Y6Pt2Al (space group Immm)
functional: r2SCAN
per-atom electron population of the occupied Y(4d) states: 2.0
yttrium 4d band centre (filled states only, Fermi level at zero): -1.75 eV
per-atom electron population of the occupied Pt(5d) states: 8.9
platinum 5d band centre (filled states only, Fermi level at zero): -3.85 eV
per-atom electron population of the occupied Al(3p) states: 2.6
aluminum 3p band centre (filled states only, Fermi level at zero): -1.69 eV